Computed values

Compound, System, Method, Remark, Theoretical change in E_g due only to the lattice strain from the dopants [eV]
Si (Fd-3m) with Cd on 0.781% of the Si sites (3.9×10²⁰ cm⁻³), "periodic array of neutral dopants, at the undoped r2SCAN lattice", r2SCAN, not checked against measurements, 0.006